VI₃ (P4₂/m) / r2SCAN+U+rVV10 / V/N: 37.0 Å3/atom
ZrVSbO₇ (P2/c) / r2SCAN+rVV10 / V/N: 13.6 Å3/atom
CuHfSnO₅ (P2₁2₁2₁) / r2SCAN+rVV10 / V/N: 12.0 Å3/atom
Ti3B2 (Cmcm) / DFT (r2SCAN) / V/N: 12.3 Å3/atom
Ru2AgP3 (Pm) / r2SCAN+rVV10 / V/N: 14.8 Å3/atom
LiYFe₂Te₄ (P2/m) / DFT (r2SCAN) / V/N: 25.5 Å3/atom
ScZn₂Ga (Cmc2₁) / DFT (r2SCAN) / V/N: 16.9 Å3/atom
MnGa2Cl8 (Pc) / r2SCAN+U+rVV10 / V/N: 25.5 Å3/atom